crystal & space group & system & functional & ⁴⁷Ti principal hyperfine coupling constant (smallest in magnitude) [MHz] & principal titanium-47 hyperfine parameter of intermediate magnitude [MHz] & ⁴⁷Ti hyperfine matrix eigenvalue with the largest absolute value [MHz] & core spin-polarisation contribution to the ⁴⁷Ti Fermi contact term [MHz] \\
\hline
rutile TiO2 & P42/mnm & Ga on Ti's site next to a vacancy of O, charge +2, spin 1/2, about C1 symmetry, nucleus: Ti with 6 O at 1.80 to 2.18 Å, 2.18 Å from the atom with the most spin & HSE & 2.39 & 2.70 & 3.05 & -0.63 \\